First-principles data

With HISS, we obtain for N on O's site in amorphous InGaZnO4 (at an O site originally bonded to Ga at 1.84 Å, Ga at 1.88 Å, Zn at 2.03 Å) (remark: a learned potential made the glass; not checked against measurements, and a related check on crystals missed; one site in one model) a V_O filling energy per ½N2 (charge 0 vacant, -1 occupied, ε_F at the CBM, negative if energy is released) of -0.37 eV and a V_O filling energy per ½N2 (charge +2 vacant, -1 occupied, ε_F at the CBM, negative if energy is released) of -1.22 eV.